Computed values

Ag7PS6 in P213
functional: r2SCAN
max. e31,f (clamped film): 0.36 C/m²
highest piezoelectric harvester figure of merit: 0.92 GPa

YInS2 in R3m
functional: r2SCAN+rVV10 and r2SCAN
max. e31,f (clamped film): 0.79 C/m²
highest piezoelectric harvester figure of merit: 1.5 GPa

barium zinc fluoride in Cmc21
functional: r2SCAN
max. e31,f (clamped film): 0.74 C/m²
highest piezoelectric harvester figure of merit: 4.4 GPa

SrBi3CuS6 in Pmc21
functional: r2SCAN
max. e31,f (clamped film): 1.23 C/m²

Hg2NaO2I in P6222
functional: r2SCAN
max. e31,f (clamped film): 0.08 C/m²
highest piezoelectric harvester figure of merit: 0.06 GPa

SeS in C2
functional: r2SCAN+rVV10 and r2SCAN
max. e31,f (clamped film): 0.31 C/m²
highest piezoelectric harvester figure of merit: 1.7 GPa

SnNaKF6 in Pna21
functional: r2SCAN
max. e31,f (clamped film): 0.16 C/m²
highest piezoelectric harvester figure of merit: 0.68 GPa

ordered Sr0.5Ca0.5ZnF4 in I-4
functional: r2SCAN
max. e31,f (clamped film): 0.23 C/m²
highest piezoelectric harvester figure of merit: 0.52 GPa